| Crystal | Space group | Functional | Enthalpy of formation [eV atom⁻¹] |
|---|---|---|---|
| Cu₄Nb | P6₃/mmc, #194 | r²SCAN | 0.2 |
| C₄Hf₃Nb | R-3m, #166 | r²SCAN | -1.0 |
| Tl2HgGeTe4 | I-42m | r2SCAN+rVV10 | -0.2 |
| InW₃ | P4/nmm, #129 | r²SCAN | 0.2 |
| CMo₃Ta₃ | P4/mmm, #123 | r²SCAN | -0.2 |
| FeMn₆ | C2/m, #12 | r²SCAN | 0.0 |
| AsCsO₃ | Pbcm, #57 | r²SCAN | -1.6 |
| GaPt₃Ru₃ | P-1, #2 | r²SCAN | -0.2 |
| BBi | P-1, #2 | r2SCAN+rVV10 | 0.1 |
| Mn2NiGe2 | P-6m2 | r²SCAN | -0.2 |
| La₂Mo₂N₅ | P4/mmm, #123 | r²SCAN | -1.2 |
| Au₂BaS₄Si | P422, #89 | r²SCAN | -1.0 |
| MoNi₂P₃Zn | P2₁/m, #11 | r2SCAN+rVV10 | -0.5 |
| PdTi3O8 | Pmmm | HSE | -2.4 |